At the r2SCAN meta-GGA level, Cl on O's site in α-Ga2O3 (R-3c) (charge +1) shows an on-site force constant of Cl (softest direction) of 7.2 eV/Å², an on-site force constant of Cl (intermediate direction) of 15.8 eV/Å² and an on-site force constant of Cl (stiffest direction) of 22.2 eV/Å². According to HSE06 hybrid DFT, chlorine in an interstitial position in GaAs (charge state +1) (remark: from a small supercell, whose images affect the defect strongly; rough, as an atom is too loosely held to be harmonic) has an on-site force constant of Cl (softest direction) of 0.8 eV/Å², an on-site force constant of Cl (intermediate direction) of 5.6 eV/Å² and an on-site force constant of Cl (stiffest direction) of 18.9 eV/Å².